Computed values

| formula | space group | case | functional | remark | result |
|---|---|---|---|---|---|
| monoclinic GeSeS | P21/c | vacant S site (VS) | the study of a defect in HSE06 (with r2SCAN+rVV10's lattice and size correction) | - | donor level below the CBM (HSE06) 2.40 eV; depth of the deepest anion vacancy level from the nearest band edge (HSE06) 0.45 eV |
| KBa7Sc4Nb4O24 | P-43m | - | r²SCAN | - | magnetic moment 0.00 μB/atom |
| cubic bismuth beryllium sulfide (Bi2Be3S6) | I-43m | - | HSE | - | calculated band gap 3.28 eV |
| orthorhombic Li2Si4O9 | Ccc2 | - | HSE | - | calculated band gap 7.33 eV |
| Mg5Zn3O8 | I4/mmm | - | r²SCAN | - | shear elastic modulus 108 GPa; modulus of elasticity 270 GPa |
| tetragonal WGeSi | P4/nmm | (001) surface plane | r²SCAN | - | workfunction 4.57 eV |
| tetragonal Li-Ru-Al compound LiRuAl2 | P4/mmm | - | r²SCAN | - | volume 13.9 Å³ per atom |
| Cu2Mg7Zn19Te27 | Imm2 | - | r²SCAN | - | shear elastic modulus 22 GPa; modulus of elasticity 56 GPa |
| monoclinic barium silver antimonide (BaAg3Sb2) | C2/m | - | r2SCAN+rVV10 | - | magnetic moment 0.00 μB/atom |
| α-NaFeO2 | R-3m | - | r2SCAN+U+rVV10 | - | shear elastic modulus 84 GPa; modulus of elasticity 207 GPa |
| Na2ReO4 | I4/mmm | - | r²SCAN | - | highest magnetic moment on any atom 0.25 μB; magnetization 0.00 T; modulus of the electron spin polarization P(EF) 0.00 %; energy gain of the FM state over the most stable alternative spin configuration -14 meV per magnetic atom |
| monoclinic neodymium thorium ruthenium oxide (Nd7ThRu8O24) | Pm | - | r²SCAN | - | shear elastic modulus 66 GPa; modulus of elasticity 178 GPa |
| NdSm2Ta3O12 | P2/c | - | r²SCAN | - | density 8.38 g/cm^3; energy relative to competing phases 0 meV per atom |
| orthorhombic Y-Pd-Ag-Hg compound YPd5Ag2Hg2 | Cmmm | - | r²SCAN | - | density 11.69 g/cm^3; energy of cohesion 3.54 eV per atom; N(EF) 0.259 per eV per atom |
| cubic Mg3SbN | Pm-3m | - | r2SCAN+rVV10 | - | formation energy from the elements -0.79 eV per atom |
| trigonal titanium niobium gold boride (Ti2NbAu2B4) | P-3 | (0001) surface plane | r²SCAN | - | r2SCAN molecular adsorption energy of H2O -0.27 eV |
| hexagonal Hf2N2Te | P63/mmc | elements: metals | r²SCAN | another defect is cheaper | lowest antisite pair formation energy 9.93 eV |
| L12 Pt3Al | - | (211) surface plane | r²SCAN | - | surface energy 2.02 J/m2 |
| triclinic Zr7O13(TeO3) | P1 | - | r²SCAN | - | density 6.08 g/cm^3; energy of cohesion 7.01 eV per atom |
| monoclinic Cs4Li4Cu2Ga2Se5S3 | C2 | (42-3) surface plane | r²SCAN | may be polar | surface energy 0.33 J/m2 |
| Na3AuRu4O12 | R3 | - | r²SCAN | - | density 5.80 g/cm^3; energy of cohesion 4.48 eV per atom |
| monoclinic Nd3As4Se3 | Pm | - | r2SCAN+rVV10 | 4f moments left out | magnetic moment 0.00 μB/atom |
| KTi6Bi4Sb4 | P6/mmm | - | r2SCAN+rVV10 | - | volume 25.9 Å³ per atom |
| orthorhombic Cs-Au-Tl-In compound CsAuTlIn3 | Cmcm | - | r2SCAN+rVV10 | - | calculated band gap 0.00 eV |